Q: What does rev-vdW-DF2 give for Ru(tmm)(CO)3 adsorbed on Al-terminated RuAl(100) precovered with 14.9 Al per nm² (1.61 nm² cell, tmm: trimethylenemethane) (remark: this method missed its lab check on clean surfaces; the surface itself rearranges; an adsorbed state may be short-lived; the layer is metastable; it binds differently on the clean surface)?
A: The weakening of adsorption relative to the clean surface (positive if weaker) is -0.14 eV.